DFT results

Task: estimate the PBE+U result for La5Os3FeO16 (P-1).
Answer: formation energy -2.8 eV per atom

Task: estimate the PBE result for BIn$_{2}$N$_{3}$ (P6$_{3}$mc, hexagonal) (remark: doubtful: it includes the strain energy of another functional's geometry).
Answer: formation energy 0.3 eV per atom

Task: estimate the revTPSS result for Ba$_{2}$Cu$_{3}$O$_{7}$Sc (Pmmm, orthorhombic) (remark: doubtful: it includes the strain energy of another functional's geometry).
Answer: formation energy -1.8 eV per atom

Q: What does PBEsol give for CCaO$_{3}$ (Pnma, orthorhombic)?
A: The formation energy is -2.3 eV per atom.
When it is measured, the formation enthalpy is -1207 kJ/mol (BaCO3 type, 298 K).

Q: What does LDA give for ClI$_{3}$Li$_{4}$ (Pm-3m, cubic)?
A: The formation energy is -1.6 eV per atom.

Q: What does PBE give for AlLa$_{2}$O$_{6}$Ru (I4/m, tetragonal) (remark: doubtful: it includes the strain energy of another functional's geometry)?
A: The formation energy is -2.6 eV per atom.

Task: estimate the PBE+D3 result for Ge$_{9}$Si (R3m, rhombohedral).
Answer: formation energy 0.0 eV per atom

Task: estimate the WC result for CoNi$_{6}$Pt (P4/mmm, tetragonal) (remark: doubtful: it includes the strain energy of another functional's geometry).
Answer: formation energy 0.0 eV per atom

Task: estimate the PET-OMat-S+D3(BJ) (machine-learned potential) result for tetragonal ordered HgS₀.₂₅Se₀.₂₅Te₀.₅ (P-42m, tetragonal).
Answer: formation energy -0.1 eV per atom

Task: estimate the PET-MAD-S 1.6 (machine-learned potential) result for PbCdTe2 (Pmn21).
Answer: formation energy -0.4 eV per atom

Task: estimate the RPBE result for GaAl4P5 (I-4) (remark: doubtful: it includes the strain energy of another functional's geometry).
Answer: formation energy -0.6 eV per atom

Task: estimate the WC result for C$_{3}$Mo$_{3}$Pb$_{2}$Sn$_{2}$ (P3m1, trigonal) (remark: doubtful: it includes the strain energy of another functional's geometry).
Answer: formation energy 0.5 eV per atom

Task: estimate the revTPSS result for FeMnNi$_{6}$ (P4/mmm, tetragonal) (remark: doubtful: it includes the strain energy of another functional's geometry).
Answer: formation energy -0.1 eV per atom

Task: estimate the PBE+D3 result for AsFMgZn (P-6m2, hexagonal).
Answer: formation energy -1.3 eV per atom

Q: What does PBEsol give for AgAu$_{4}$In$_{2}$Sn (Pmm2, orthorhombic)?
A: The formation energy is -0.1 eV per atom.

Task: estimate the PBE result for HgMgPbSe$_{3}$ (P-6, hexagonal).
Answer: formation energy -0.3 eV per atom

Task: estimate the SevenNet-l3i5 (machine-learned potential) result for perovskite CaH$_{3}$Pd.
Answer: formation energy -0.5 eV per atom

Q: What does r2SCAN give for O$_{4}$Se$_{3}$ (Pmmm, orthorhombic) (remark: doubtful: it includes the strain energy of another functional's geometry)?
A: The formation energy is -0.1 eV per atom.

Q: What does PBEsol give for Zr2N2S (P63/mmc)?
A: The formation energy is -1.9 eV per atom.

Task: estimate the PBE+D3(BJ) result for In$_{4}$SSe$_{3}$ (P-6m2, hexagonal).
Answer: formation energy -0.5 eV per atom

Q: What does PBE+D3(BJ) give for Pt3S2Se4 (P3m1)?
A: The formation energy is -0.4 eV per atom.

Task: estimate the PBEsol result for Ag$_{2}$AuSc (Fm-3m, cubic).
Answer: formation energy -0.3 eV per atom

Task: estimate the r2SCAN+rVV10 result for PbSSe$_{2}$Sn$_{2}$ (P3m1, trigonal).
Answer: formation energy -0.5 eV per atom

Q: What does PET-OMat-S (machine-learned potential) give for AlCuIr (P3m1, trigonal)?
A: The formation energy is -0.2 eV per atom.